r2SCAN+rVV10 predicts that the etch step *CoI + *I → CoI2(g) (the Co is an adatom, and takes I from the terrace) on Co(0001) with a terrace I density of 4.8 per nm² (periodic surface cell, 0.84 nm² in area) (remark: not checked against measurements; another form of the site takes a further ligand with no barrier; other bonds change too) has an activation barrier relative to the initial state of 0.16 eV and a barrier for the reverse step, starting from the adsorbed products of 0.04 eV.
HSE06 predicts that Nb substituting for Si in a stack of amorphous SiO2 sandwiched between Mo(110) electrodes, with 1.8 nm⁻² of excess O (distance 2.6 Å to the electrode's outermost atomic plane, interface 1, bonds to 4 O, 8.9×10¹³ cm⁻²) (remark: one site in one model; includes a wider rearrangement of the stack; a hybrid's energy for a metal is a doubtful reference; not checked against measurements) has a formation energy at the electrode's Fermi level (against bcc Nb and Si) of 0.24 eV.
scalar-relativistic CCSD(T) predicts that an isolated pair of neutral O and Mg atoms (lowest electronic state found, head-on collision, by centre-of-mass energy) (remark: not checked against measurements) has a turning-point distance for a collision energy of 3000 eV of 0.1723 Å.
HSE06 on r2SCAN+rVV10 geometries predicts that a freestanding (100)-oriented HfO2 thin film 6 cation layers thick, cut from the ferroelectric orthorhombic Pca2_1 phase (P ∥ c, 1 H2O(ads) per face, 25 Å² cell) (remark: not checked against measurements) has a ΔE vs. bulk m-phase (P21/c) and free H2O at 0 K of 182.2 meV per cation and an E(parent bulk) − E(monoclinic P21/c bulk) of 72.4 meV per cation.
transition-state theory on optB88-vdW//r2SCAN+rVV10 gives the reaction SiMe3(OMe) → C4H11OSi* + H* (by C-H scission; SiMe3(OMe) = methoxytrimethylsilane) on bare Mo(110) (1.12 nm² cell, gas at 10 Pa) (remark: r2SCAN+rVV10 missed its lab check on sticking probabilities; with estimated vibrations) an Arrhenius activation energy Ea with the adsorbed state as initial state, T = 250 °C of 0.35 eV, a log10 of the rate constant from the adsorbed state in s⁻¹ at 250 °C of 9.4, a log10 of the back-reaction rate constant in s⁻¹ at 250 °C of 1.3 and a log10 of the probability of reaction per gas-surface collision at 250 °C of -0.5.
ωB97X-D3(BJ) predicts that gaseous ClO2F⁻ (doublet, much stretched, anion of: fluorodioxochlorine) has a q_Hirshfeld(Cl) of 0.40 e, a per-atom O Hirshfeld charge of -0.36 e, a q_Hirshfeld(F) of -0.69 e, a spin population (Hirshfeld) of the chlorine atom of 0.37, a Hirshfeld Nα − Nβ for each O atom of 0.24 and a spin population (Hirshfeld) of the fluorine atom of 0.15.
r2SCAN predicts that a free-standing 1.14 nm thick (100) film of Rh (Fm-3m) (6 atomic layers, with 6.9 H atoms/nm² adsorbed in an ordered layer on the top face) has a DOS(EF) normalised by the number of atoms in the conductor of 1.28 states/(eV atom).
rev-vdW-DF2 predicts that SiFI3 adsorbed on Si-terminated tetragonal WSi2(112) (remark: this method missed its lab check on binding energies) has a Gibbs adsorption energy within the harmonic approximation at 200 °C and 10 Pa of 0.58 eV, a Gibbs adsorption energy within the harmonic approximation at 300 °C and 10 Pa of 0.85 eV and a Gibbs adsorption energy within the harmonic approximation at 400 °C and 10 Pa of 1.11 eV.